Simulation summary

compound	symmetry	system	functional	result	expt.
Al2 La1 O6 Y1	P4/mmm	superlattice with a 2 + 2 repeat	PBEsol	energy at which optical absorption first reaches 10 per micrometre 4.639 eV; reflectance at 589 nm 15.02 %; n(589 nm) 2.265; absorption index k at 589 nm 0.000; n(193 nm) 2.587; absorption index k at 193 nm 1.100	-
CaYSeS	P4mm	2 + 2 superlattice	PBEsol	density of states within about 0.4 eV of the Fermi energy 0.287 states/eV per atom	-
Au1 O2 P1	Pm	-	HSE06+D3	calculated band-gap energy 0.9 eV	-
S2 Ta1	R-3m	-	r2SCAN+D3(BJ)	a-axis length 3.364 angstrom; unit cell dimension c 35.91 angstrom; ρ 6.938 g/cm^3; mean nearest-neighbour (NN) spacing 2.465 angstrom; average bond length from S to its 3 closest atoms 2.465 angstrom	a = 3.32 Å (γ, C19 type, X-ray diffraction); S2 Ta1 (phase not stated): density = 6.86 g/cm³
Cd1 Mg2 S1 Se3 Zn1	Cm	superlattice with a 2 + 2 repeat	GLLB-SC	direction-averaged hole mass mh (harmonic mean) 0.551 m_0	-
Nb1 Pd1	P4/nmm	-	MVS	calculated band-gap energy 0.0 eV	-
S1 Te1 W1	-	two-dimensional (2D) nanosheet, 180°-twisted bilayer, S-on-Te stacking	r2SCAN+D3(BJ)	bilayer binding energy 0.313 J m-2	-
Ca1 In2 Sb4 Sr2	C2/m	-	PBEsol	density of states within about 0.4 eV of the Fermi energy 0.254 states/eV per atom	-